Calculated properties

* Ca6MgGa in C2/m, lithium at the gallium position, 1 out of 4: HSE12s density of states within about 0.4 eV of the Fermi level 0.739 states/eV per atom
* Nb2AuC in Cmcm: PBEsol density of states within about 0.4 eV of the Fermi level 0.530 states/eV per atom
* Ca2Ru3CoGe4 in P-4m2, neutral vacant germanium site (next to 1 Ge and 4 Ru), simulation box of 30 atoms: HSE06 (remark: doubtful: the average over energy may be far from the value at the Fermi level itself, and can even change the other way) density of states within about 0.4 eV of the Fermi level 0.345 states/eV per atom
* Nb14WFe in P4/mmm, neutral Nb vacancy (site 1 of 5), 32-atom cell: PBEsol density of states within about 0.4 eV of the Fermi level 1.147 states/eV per atom
* Sc3Zn4Si2 in P31m: r2SCAN density of states within about 0.4 eV of the Fermi level 0.346 states/eV per atom
* Mo9Pt2Ag in P2/m, tungsten at the molybdenum position (site 2 of 4), 1 out of 18: r2SCAN+rVV10+SOC density of states within about 0.4 eV of the Fermi level 0.744 states/eV per atom
* Sn3Ge3Si2 in Pm, thallium at the tin position (next to 2 Ge, 1 Si and 1 Sn), 1 out of 12: SG4 density of states within about 0.4 eV of the Fermi level 0.150 states/eV per atom
* Fr2AgTlI6 in Fm-3m: r2SCAN density of states within about 0.4 eV of the Fermi level 0.405 states/eV per atom
* gamma TiAl, rhodium at the titanium position, Rh doping level: 25%: WC density of states within about 0.4 eV of the Fermi level 0.815 states/eV per atom
* IrCuAl2 in Cmme, neutral vacant aluminum site (14-fold site), simulation box of 32 atoms: r2SCAN+rVV10 density of states within about 0.4 eV of the Fermi level 0.212 states/eV per atom
* MgYAg6 in C2/m, tantalum at the yttrium position, 1 out of 4: GAM density of states within about 0.4 eV of the Fermi level 0.366 states/eV per atom
* Ti2Rh in I4/mmm, copper at the titanium position, 1 out of 18: BLYP density of states within about 0.4 eV of the Fermi level 0.834 states/eV per atom